Simulation summary

- S at the (20-21)[1-210] symmetric tilt grain boundary in hcp Ru, substituted for Ru, areal solute concentration 1.39 atoms/nm²: r²SCAN minimum S-Ru internuclear distance 2.40 Å, Bader charge of the S solute -0.63 e, normal expansion relative to the clean grain boundary -0.02 Å
- reaction cyclo[CCCH2CCHCHCHCH]* → CH2CCHCHCHCHCC* on Al/Cu-terminated θ-CuAl2(101): harmonic transition-state theory on RPBE//rev-vdW-DF2 log₁₀ of the forward rate constant k_f (s⁻¹) at 200 °C 3.1, log₁₀ of the forward rate constant k_f (s⁻¹) at 300 °C 5.1, log₁₀ of the forward rate constant k_f (s⁻¹) at 400 °C 6.5, common logarithm of the rate constant of the back reaction in s⁻¹ at 300 °C 8.3
- gaseous Zr(vinyl)4, name: tetravinylzirconium: binary-encounter-Bethe (BEB) theory on G0W0 levels//ωB97X-D3(BJ) (remark: not checked against measurements) maximum total EI cross section 27.3 Å², electron kinetic energy at the ionisation cross-section peak (E_peak) 68 eV
- ordered Mg0.125Zn0.875Se in F-43m, #216, Ir substitutional on Zn, ordered alloy, Wyckoff position 4b, coordinated by 4 Se at an average distance of 2.47 Å: HSE (remark: spin-orbit coupling matters here, and is left out; less sure for a partly filled d or f shell; the host's gap may be too narrow) (+/0) charge transition level above the VBM 0.69 eV, donor ionization energy (+/0) 1.81 eV, acceptor ionization energy (0/-) 2.31 eV, (0/-) charge transition level below the CBM 0.18 eV
- Al3 Sc1 in Pm-3m, #221, free-standing (111) slab, 3.07 nm thick,, slab of 13 atomic layers, ordered O adlayer (3.5 atoms/nm²) on the top surface, 300 K, transport along [1-21]: PBEsol on rescaled r2SCAN geometries (remark: not checked against measurements) width-normalized ballistic conductance 14.3 G₀/nm, conductance per unit cross-section in the ballistic limit 0.363 ×10¹⁵ S/m², conductance per unit cross section relative to bulk in the ballistic limit 0.641, σ/σ_bulk (same constant τ) 0.429, ballistic conductance relative to the clean film along the same crystal direction 0.983
- amorphous indium zinc oxide with an atomic In:Zn ratio of 1:1, O atom (bonded to 3 In and 1 Zn; 2.89 Å from the defect) at an O vacancy holding two H (charge 0; as two H on metals; the missing O was bonded to 2 In and 2 Zn; nearest metals Zn at 2.0 Å, In at 2.1 Å, Zn at 2.5 Å, In at 2.7 Å and In at 3.4 Å): r²SCAN (remark: such values missed their lab check; a learned potential made the glass; the structure isn't a minimum in HSE06; the sign means little, as η is near 1) nuclear quadrupole coupling constant C_Q of ¹⁷O -2.07 MHz, EFG tensor asymmetry 0.94
- perovskite cell of 8 KTaO3 units with 2 of its tantalum atoms replaced by niobium, one fully relaxed SQS supercell, Cm symmetry, a_pc ≤ b_pc ≤ c_pc: r2SCAN+rVV10 (remark: not checked against measurements) lattice parameter along the a axis 3.984 Å, length of lattice vector b 3.984 Å, lattice constant c 3.990 Å, unit-cell volume per formula unit (V/Z) 63.33 Å^3, average inter-octahedral bond angle at the shared anions 177.2 °
- gaseous PHF2, name: difluorophosphine: binary-encounter-Bethe (BEB) theory on G0W0 levels//ωB97X-D3(BJ) (remark: not checked against measurements) total EI cross section (12 eV) 0.0987 Å², total EI cross section (15 eV) 0.398 Å², total EI cross section (20 eV) 1.24 Å², total EI cross section (30 eV) 3.01 Å², total EI cross section (50 eV) 4.75 Å², total EI cross section (70 eV) 5.38 Å²
- O-doped BAs (F-43m, 5.7×10²⁰ cm⁻³, 1.56% of As sites substituted), neutral dopant superlattice, r2SCAN cell parameters of the undoped host, mm2 (C_2v) symmetry at the dopant, SOC excluded: LAK on r2SCAN geometries (remark: not checked against measurements; another form is close in energy, and other methods may prefer it; the conduction band edge is ill-defined) doping-induced shift of the lowest level of the split conduction band edge (minority spin) -0.259 eV, spectral weight, lowest split CBM level (minority spin) 25 %, doping-induced shift of the second-lowest level of the split conduction band edge (minority spin) 0.042 eV, spectral weight of the 2nd-lowest sublevel of the split CB edge for minority spin 30 %, doping shift of the third-lowest level of the split conduction-band edge in the minority-spin channel 0.206 eV, minority-spin spectral weight of the third-lowest split conduction-band-edge level 41 %
- N1 Zr1 in Fm-3m, #225, Sb substitutional on Zr, chemical potentials bounded by the elemental phases or spontaneous vacancy formation, competing compounds not considered: optB86b-vdW on r2SCAN geometries (remark: not checked against measurements) dissolution energy of Sb from bulk Sb (Zr-rich) 6.55 eV, dissolution energy of Sb from bulk Sb (N-rich) 3.74 eV
- C1 Hf1 in Fm-3m, #225, vacancy-assisted In migration, occupying the Hf lattice site, associated with a missing Hf atom: optB86b-vdW on r2SCAN geometries (remark: not checked against measurements; a lower resting form isn't counted; a lower path may be missing; activation energies built on it missed their lab check) migration barrier in all three dimensions 5.12 eV, peak energy of the highest impurity–vacancy exchange step, measured from the most strongly bound impurity–vacancy pair 2.92 eV
- Ti-doped polar orthorhombic Hf0.75Zr0.25O2 (Pca2₁) with Ti on 6.25% of cation sites, zero stress, one Hf23Zr7Ti2O64 SQS supercell, coherent switching, oxygen moving across the cation planes, Pbcm pathway: GGA-PBEsol (remark: the same calculation in r2SCAN+rVV10 missed its lab check; real films switch at far lower fields) homogeneous-switching coercive field from the path's steepest slope, forward 16.3 MV/cm, intrinsic coercive field from max. dE/dP along the path, backward switching 16.2 MV/cm
- gas-phase oxidative addition of H2O to IrCl3 to form IrH(OH)Cl3: transition-state theory with Eckart tunneling on PBE0-D3(BJ)//ωB97X-D3(BJ) (remark: the same calculation in ωB97M-V missed its lab check on rates; may be far slower at low pressure; the pair may be trapped as a complex; strong spin-orbit coupling is left out) log₁₀ of the second-order rate constant (cm³ molecule⁻¹ s⁻¹) in the infinite-pressure limit at 100 °C -20.3, log₁₀ of the second-order rate constant (cm³ molecule⁻¹ s⁻¹) in the infinite-pressure limit at 200 °C -18.9, log₁₀ of the second-order rate constant (cm³ molecule⁻¹ s⁻¹) in the infinite-pressure limit at 300 °C -17.9, log₁₀ of the second-order rate constant (cm³ molecule⁻¹ s⁻¹) in the infinite-pressure limit at 400 °C -17.2
- B-O bond cleavage in B(OH)2-OSi(OH)3 (a borosilicate glass cluster model) by F⁻ in aqueous solution, +1 explicit H₂O, etchant 1 mol/L, alternative associative pathway (not the lowest-barrier one found): PBE0-D3(BJ)/SMD//B3LYP-D4 (remark: this method missed its lab check; with so few waters the barrier may be far off) free energy of activation ΔG_act (25 °C, max. rise from reactants or any prior minimum) 85.2 kJ mol⁻¹
- β-PbF2 (111) surface, reaction Pb(C2H5)2* → Pb vacancy + Pb(C2H5)2(g) at a top Pb atom (originally bonded to 7 F), periodic surface cell, 1.35 nm² in area: ωB97M-V//r2SCAN+rVV10 (remark: not checked against measurements; a state may be metastable; includes a rearrangement of the surface; may include a rearrangement of the surface; the vacancy's form may be peculiar to r2SCAN+rVV10) energy change on desorption of the etch product 1.24 eV
- the gas-phase oxidative addition Pt(CH3)2(cod) + HF → PtH(CH3)2(cod)F, cod: 1,5-cyclooctadiene: PBE0-D3(BJ)//ωB97X-D3(BJ) (remark: the same calculation in ωB97M-V missed its lab check on activation energies; a far lower saddle may exist) activation enthalpy ΔH‡ at 298 K for the singlet pathway from isolated reactants 178.4 kJ mol⁻¹